Computed values

* ordered Sn₀.₇₅Si₀.₂₅ (P4̄m2): r2SCAN ΔH_f 0.11 eV atom⁻¹
* tin telluride (P6₃/mmc): MACE-MPA-0 (machine-learned potential) (remark: doubtful: it includes the strain energy of another functional's geometry) ΔH_f -0.17 eV atom⁻¹; vs experiment: SnTe (cubic, Fm-3m): formation enthalpy -61.1 kJ/mol
* CuHgO₂ (P3m1): PBEsol ΔH_f -0.26 eV atom⁻¹
* ordered Ge₀.₅Si₂.₅C (R3m): PBEsol ΔH_f 0.31 eV atom⁻¹